In2TeSe4 [C2] by r2SCAN+rVV10 → density 5.53 g/cm³, cohesive energy 3.13 eV/atom
arsenic triselenide [Pnma] by r2SCAN+D4 → density 5.10 g/cm³, energy above competing phases 37 meV/atom [experiment: As2Se3 (amorphous, glass): density = 4.64 g/cm³]
CsNa2YBi2 [P1] by r2SCAN → density 4.69 g/cm³, energy above competing phases 50 meV/atom, cohesive energy 2.62 eV/atom
Ta2RuAu [P4/mmm] by r2SCAN → density 16.27 g/cm³, energy above competing phases 97 meV/atom, cohesive energy 6.60 eV/atom, states at Fermi level 0.80 per eV per atom
Zr21S8 [I4/m] by r2SCAN → density 6.25 g/cm³, cohesive energy 5.91 eV/atom, states at Fermi level 0.739 per eV per atom
W6Ge [P4/mmm] by r2SCAN → density 17.78 g/cm³, energy above competing phases 36 meV/atom, cohesive energy 7.35 eV/atom, states at Fermi level 0.34 per eV per atom
ZnInSbTe [P3m1] by r2SCAN → density 5.54 g/cm³, energy above competing phases 115 meV/atom, cohesive energy 2.46 eV/atom, states at Fermi level 0.04 per eV per atom
Sr6ZrTi3Tc2O18 [P21/c] by r2SCAN+U → density 5.53 g/cm³, energy above competing phases 11 meV/atom